Formula	System	Theory	Remark	Result
aqueous conversion of [Ba(C3H2O4)(H2O)8] (tricapped trigonal prismatic, singlet, ligand bound by 1 carboxyl O) to [Ba(C3H2O4)(H2O)7] (dodecahedral, singlet, ligand bound by 1 carboxyl O)	balanced by liquid water; ligand, in any protonation state: malonate	r²SCAN-D4/SMD//B3LYP-D4 with no outer waters	not checked against measurements	ΔG° at 25 °C -15.3 kJ/mol
pristine Cu(110)	ordered monolayer of the phosphonic acid C6H7O3P (R-PO(OH)2 → RPO3H* + ½ H2, R = phenyl), molecules packed at 3.72 per nm², 1 to a cell	rev-vdW-DF2	not checked against measurements	φ (uncoated substrate) 4.73 eV